compound  space group  functional  mean Bader basin volume (C) [Å³]  mean Bader basin volume (H) [Å³]  mean Bader basin volume (O) [Å³]  mean Bader basin volume (N) [Å³]
C17H38N4O3  P1  r2SCAN+rVV10  7.6  6.4  16.4  10.2